Simulation summary

Compound & Space group & Case & experiment & Functional & Calculated Eg [eV] \\
\hline
Mo3ReS7Te & Cm, #8 & - & - & LDA & 0.00 \\
ordered Sc0.5Ga0.5N & P4/mmm, #123 & under biaxial strain of -0.5% in the (100) plane & - & LDA & 0.00 \\
Sr2ZrPbO6 & P4/mmm & - & - & LDA & 0.75 \\
Sb4S2TeSeI4 & Pm, #6 & shear strain of +2.4% between the [010] and [100] directions & - & HSE06@PBE & 1.65 \\
WSeTe & P63mc & - & - & HSE06 & 1.11 \\
Hf3Ta2Se8Te2 & P3m1, #156 & P = 0.5 GPa & - & r2SCAN+D3(BJ) & 0.00 \\
Cd3ZnTe2Se2 & Amm2, #38 & uniaxial [001] strain of -1.2% & - & HSE06@PBE & 1.21 \\
TiSiC2 & P3m1, #156 & under biaxial strain of +1.2% in the (0001) plane & - & PBE & 1.11 \\
GaAl2Sb3 & Imm2, #44 & - & - & LDA & 0.87 \\
CsBa2PCl2 & P-6m2, #187 & - & - & GW (G0W0@PBE) & 2.12 \\
cassiterite (SnO2) & - & - & band gap 3.62 eV (300 K) & GW (G0W0@PBE) & 1.93 \\
NbWO4 & I-4m2, #119 & +2.4% biaxial (001) strain at constant perpendicular cell length & - & r2SCAN & 0.00 \\